Simulation summary

formula & space group & method & intrinsic resistivity at 300 K [micro-ohm cm] & experiment \\
\hline
LiMgPd$_{2}$ & P4/mmm, no. 123 & DFT-PBEsol & 2.9 & - \\
ThSbAs & P4/nmm & DFT-PBEsol & 14.7 & - \\
ScNiSn & Pnma, no. 62 & DFT-r2SCAN & 31.8 & - \\
Mg$_{2}$Ti$_{4}$C$_{3}$O$_{3}$ & P$\bar{3}$m1, no. 164 & DFT-r2SCAN & 30.0 & - \\
Hf3TaC4 & R-3m & DFT-PBEsol & 18.9 & - \\
GaHf2GeTe2 & P-4m2 & DFT-PBEsol & 18.8 & - \\
LiCa$_{2}$Al$_{3}$ & R$\bar{3}$m, no. 166 & DFT-r2SCAN & 21.0 & - \\
Ca$_{2}$Cu$_{2}$I & R$\bar{3}$m, no. 166 & DFT-PBEsol & 22.3 & - \\
tantalum heminitride & P$\bar{3}$m1, no. 164 & DFT-PBEsol & 14.5 & Ta2N (hexagonal): resistivity 263 μΩ cm \\
BaAuGe & P$\bar{6}$m2, no. 187 & DFT-PBEsol & 81.0 & - \\
InTaS$_{2}$ & P$\bar{6}$m2, no. 187 & DFT-r2SCAN & 43.9 & - \\
NaCa$_{2}$Cu$_{3}$Sb$_{3}$ & P$\bar{6}$m2, no. 187 & DFT-PBEsol & 21.5 & - \\
MgGa$_{2}$ & P6$_{3}$/mmc, no. 194 & DFT-PBEsol & 18.0 & - \\
breithauptite (NiSb) & P63/mmc & DFT-r2SCAN & 8.3 & - \\
Sc$_{3}$Ru$_{3}$SiAs$_{2}$ & P$\bar{6}$2m, no. 189 & DFT-r2SCAN & 20.4 & - \\
Li$_{2}$NiH$_{4}$ & I4/mmm, no. 139 & DFT-PBEsol & 8.2 & - \\